Computed values

the gas-phase reaction Hf(OMe)4(NH3) → Hf(OMe)4 + NH3 was studied in a collision-limit estimate on PBE0-D3(BJ) (remark: not checked against measurements), where its log10 of an upper bound on the high-pressure rate constant in s⁻¹ (200 °C) equals 10.3, its log10 of an upper bound on the high-pressure rate constant in s⁻¹ (300 °C) equals 11.3 and its log10 of an upper bound on the high-pressure rate constant in s⁻¹ (400 °C) equals 12.0.
Within a collision-limit estimate on CCSD(T)//PBE0-D3(BJ), the gas-phase reaction [InEt]2 → 2 InEt (remark: not checked against measurements; at the collision or kT/h limit) is found to have a log10 of an upper bound on the high-pressure rate constant in s⁻¹ (200 °C) of 13.0 and a log10 of an upper bound on the high-pressure rate constant in s⁻¹ (300 °C) of 13.1.
the gas-phase reaction [Ga(OMe)]2 → 2 Ga(OMe) was studied in a collision-limit estimate on ωB97M-V//PBE0-D3(BJ) (remark: not checked against measurements), where its log10 of an upper bound on the high-pressure rate constant in s⁻¹ (200 °C) equals 5.0, its log10 of an upper bound on the high-pressure rate constant in s⁻¹ (300 °C) equals 7.2 and its log10 of an upper bound on the high-pressure rate constant in s⁻¹ (400 °C) equals 8.8.
the gas-phase reaction Sc(EtCp)3 → Sc(EtCp)2 + EtCp was studied in a collision-limit estimate on PBE0-D3(BJ) (remark: not checked against measurements), where its log10 of an upper bound on the high-pressure rate constant in s⁻¹ (200 °C) equals -10.1, its log10 of an upper bound on the high-pressure rate constant in s⁻¹ (300 °C) equals -4.7 and its log10 of an upper bound on the high-pressure rate constant in s⁻¹ (400 °C) equals -0.8.